compound & symmetry & system & functional & formation energy [eV atom⁻¹] \\
\hline
InNbRuS₅ & P1, #1 & - & r2SCAN+rVV10 & -0.83 \\
SnSi$_{6}$ & P-1, #2 & - & DFT (r2SCAN) & 0.06 \\
Zn$_{2}$In$_{2}$S$_{5}$ & R3m, #160 & - & optB86b-vdW & -0.65 \\
CaCoCrVSe$_{6}$ & Cm, #8 & - & DFT (r2SCAN) & -0.95 \\
ZnScN & P4/nmm, #129 & - & DFT (r2SCAN) & -1.31 \\
Zn$_{9}$Ti$_{3}$V$_{4}$N$_{16}$ & P-4, #81 & - & DFT (r2SCAN) & -0.78 \\
InTiF$_{4}$ & P2$_{1}$/c, #14 & - & r2SCAN+U & -3.02 \\
SrCuC & P-1, #2 & - & DFT (r2SCAN) & -0.08 \\
Ru$_{7}$C & R-3m, #166 & spin-restricted & DFT (r2SCAN) & 0.07 \\
Zr$_{4}$N$_{5}$ & Cmcm, #63 & - & DFT (r2SCAN) & -1.85 \\
Zr2Zn2Sn & P63/mmc & - & DFT (r2SCAN) & -0.30 \\
ZnSn$_{2}$Sb$_{2}$ & P6$_{3}$/mmc, #194 & - & r2SCAN+rVV10 & 0.11 \\
NbCuSiSb & P4mm, #99 & - & r2SCAN+rVV10 & -0.34 \\
VSiF$_{7}$ & P-1, #2 & - & r2SCAN+U+rVV10 & -3.21 \\
Sc$_{3}$CoC$_{4}$ & Immm, #71 & - & DFT (r2SCAN) & -0.53 \\
YTa$_{3}$V$_{2}$Fe$_{12}$ & I-4m2, #119 & - & DFT (r2SCAN) & -0.01 \\
Cu$_{2}$Zr$_{2}$O$_{5}$ & P-1, #2 & - & DFT (r2SCAN) & -2.59 \\
ZnTaN$_{2}$ & P3m1, #156 & - & DFT (r2SCAN) & -0.83 \\
Mo$_{3}$Ge$_{2}$ & P-1, #2 & - & DFT (r2SCAN) & -0.07 \\
Sr$_{3}$MnO$_{5}$ & C2/c, #15 & - & r2SCAN+U & -2.77 \\
NbFe2Rh3 & P-62m & - & DFT (r2SCAN) & -0.18 \\
Au$_{2}$RuSe$_{3}$ & P-1, #2 & - & r2SCAN+rVV10 & -0.14 \\
Cr$_{5}$Sn$_{2}$S$_{6}$ & P-3m1, #164 & - & DFT (r2SCAN) & -0.62 \\
CrVTe$_{4}$ & P2$_{1}$/c, #14 & - & r2SCAN+rVV10 & -0.43 \\